Calculated properties

Task: estimate the PBE result for a neutral Bi vacancy (next to 4 Se and 2 Te) in a sheet of BiSbSeTe2 (20-atom cell, from the pure elements) (remark: doubtful).
Answer: E_f 2.74 eV

Q: What does PBE give for the (010) facet of Al4P2AsSb [Cm] (10.1-Å-thick slab)?
A: The average nearest-neighbor distance is 2.414 angstrom, the separation of the film's two opposite outermost atomic planes is 9.173 angstrom and the shortest nearest-neighbor distance is 2.332 angstrom.